First-principles data

polar Pca2₁ phase of HfO₂ with 6.25 cat.% Lu and compensating vacancies on 1.56% of O sites, (001) film, εxx = εyy = -2%, single SQS cell (Hf₃₀Lu₂O₆₃), lowest unconstrained switching pathway found, 32 f.u. switched
functional: r2SCAN+rVV10
volume per cation site at the transition state: 32.62 Å^3
theoretical energy band gap (at the transition state): 3.94 eV

antipolar orthorhombic (Pbca) Hf0.75Zr0.25O2 with Gd on 6.25% of the cation sites and compensating vacancies on 1.56% of the O sites, stress-free, one quasi-random Hf23Zr7Gd2O63 cell
functional: r2SCAN+rVV10
volume/cation: 33.58 Å^3

antipolar orthorhombic (Pbca) ZrO₂ doped with 3.12 cat.% Be, charge-compensated by oxygen vacancies on 1.56% of the O sites, epitaxially strained to the (111) plane of the polar phase at -2% biaxial strain, in its own lowest-energy orientation, single Zr₃₁BeO₆₃ SQS
functional: r2SCAN+rVV10
volume/cation: 33.09 Å^3
σ∥ (mean in-plane stress, tensile positive): -5.7 GPa

(Zn, Ge)-codoped AlN in the rocksalt structure (25% and 25% of cation sites, respectively), 0 GPa, Al₂₄Zn₁₂Ge₁₂N₄₈ quasirandom supercell, single configuration
functional: r2SCAN+rVV10
volume/cation: 17.72 Å^3

wurtzite-type Zn₀.₆₇Mg₀.₃₃O with beryllium substituted on 4.17% of the cation sites, 0 GPa, Zn₃₀Mg₁₆Be₂O₄₈ quasirandom supercell, single configuration
functional: r2SCAN+rVV10
volume/cation: 22.93 Å^3
c/a lattice parameter ratio: 1.593
mean internal coordinate u: 0.3831

(Be, Zr)-codoped GaN in the rocksalt structure (25% and 25% of cation sites, respectively), 0 GPa, Ga₂₄Be₁₂Zr₁₂N₄₈ quasirandom supercell, single configuration
functional: r2SCAN+rVV10
volume/cation: 20.50 Å^3

calcium and titanium co-doped AlN, hexagonal BN-like polymorph with planarity enforced, 16.7% and 16.7% of cation sites respectively, epitaxially strained to the (0001) plane of the wurtzite phase at +2% biaxial strain, single Al₃₂Ca₈Ti₈N₄₈ SQS
functional: r2SCAN+rVV10
volume/cation: 21.19 Å^3
c/a lattice parameter ratio: 1.343
σ∥ (mean in-plane stress, tensile positive): -14.7 GPa

(Be, Ge)-codoped w-AlN with Be on 12.5% and Ge on 12.5% of cation sites, zero external stress, single Al₃₆Be₆Ge₆N₄₈ SQS cell, concerted ferroelectric switching via layered hexagonal geometry
functional: r2SCAN+rVV10
volume per cation site at the transition state: 19.23 Å^3
saddle-point c/a ratio: 1.312
theoretical energy band gap (at the transition state): 2.39 eV

wurtzite ZnO with Mn on 4.17% of the cation sites, stress-free, one quasi-random Zn46Mn2O48 cell
functional: r2SCAN+rVV10
volume/cation: 23.52 Å^3
c/a lattice parameter ratio: 1.611
mean internal coordinate u: 0.3796
net spin magnetization per simulation cell (FM initial moments): 10 μB

polar orthorhombic ZrO₂ (S.G. 29, Pca21), 1.56% O site vacancies, uncompensated, (111) film, in-plane strain 0% (biaxial), Zr₃₂O₆₃ cell, uniform P → −P via Pbcm, O ions crossing cation planes
functional: r2SCAN+rVV10
volume per cation site at the transition state: 33.15 Å^3
theoretical energy band gap (at the transition state): 1.99 eV

wurtzite Al0.67Sc0.33N with As on 8.33% of the anion sites, stress-free, one quasi-random Al32Sc16N44As4 cell
functional: r2SCAN+rVV10
volume/cation: 24.48 Å^3
c/a lattice parameter ratio: 1.543
mean internal coordinate u: 0.3933

Al₀.₇₅Sc₀.₂₅N in the flat-layer P6_3/mmc-type hexagonal structure (planarity imposed), cation sites 6.25% occupied by Si and 2.08% vacant for charge neutrality, epitaxially strained to the (0001) plane of the wurtzite phase at +2% biaxial strain, single Al₃₂Sc₁₂Si₃N₄₈ SQS
functional: r2SCAN+rVV10
volume/cation: 20.42 Å^3
c/a lattice parameter ratio: 1.340
σ∥ (mean in-plane stress, tensile positive): -13.8 GPa

antipolar o-HfO₂ (Pbca) with 12.5% of cation sites occupied by Al and 6.25% by Mo, 0 GPa, Hf₂₆Al₄Mo₂O₆₄ quasirandom supercell, single configuration
functional: r2SCAN+rVV10
volume/cation: 32.02 Å^3

polar orthorhombic (Pca21) ZrO2 with Ti on 12.5% of the cation sites, clamped to the polar phase's (001) plane at -2% biaxial strain, in its own lowest orientation, one quasi-random Zr28Ti4O64 cell
functional: r2SCAN+rVV10
volume/cation: 33.44 Å^3
σ∥ (mean in-plane stress, tensile positive): 0.2 GPa

polar Pca2₁ phase of HfO₂ with 6.25 cat.% In and compensating vacancies on 1.56% of O sites, epitaxially strained to the (001) plane of the polar phase at +2% biaxial strain, in its own lowest-energy orientation, single Hf₃₀In₂O₆₃ SQS
functional: r2SCAN+rVV10
volume/cation: 34.00 Å^3
σ∥ (mean in-plane stress, tensile positive): 6.1 GPa

layered hexagonal BeO doped with 8.33 cat% Zn, held flat, 0 GPa, Be₄₄Zn₄O₄₈ quasirandom supercell, single configuration
functional: r2SCAN+rVV10
volume/cation: 16.63 Å^3
c/a lattice parameter ratio: 1.871